According to LAK ΔSCF on r2SCAN geometries, an O atom (neighbours Ga at 1.85 Å (which has 5 O), Zn at 1.88 Å (4 O), In at 2.09 Å (5 O); 2.77 Å from the defect) at an O vacancy holding one H (charge -1; as H on metal; the missing O was bonded to 2 In and 1 Ga; nearest metals Ga at 1.9 Å, In at 2.0 Å, In at 2.2 Å, Zn at 3.3 Å and Zn at 3.4 Å) in a-InGaZnO4 at a low density of 4.75 g/cm³ (remark: not checked against measurements; a learned potential made the glass; the structure isn't a minimum in HSE06; metals trap two of the electrons, and in HSE06 such forms are almost never as stable as charge +1; without the cell's charged background, about 0.2 eV higher per unit of positive charge) has an O 1s chemical shift in binding energy, referenced to the average of all O sites in the defect-free film of -0.65 eV. According to r2SCAN ΔSCF, an O atom (of a hydroxyl; neighbours Ga at 1.91 Å (which has 5 O), In at 2.23 Å (6 O), Zn at 2.24 Å (6 O); H at 0.994 Å; 0.99 Å from the defect) at interstitial H (charge +1; as a hydroxyl; nearest metals Ga at 2.3 Å, Zn at 2.5 Å, In at 2.6 Å, In at 2.9 Å and Ga at 2.9 Å) in amorphous mixed oxide of indium, gallium and zinc in the atomic proportions 1:3:6 (remark: a learned potential made the glass; without the cell's charged background, about 0.2 eV higher per unit of positive charge) has an O 1s chemical shift in binding energy, referenced to the average of all O sites in the defect-free film of 1.09 eV.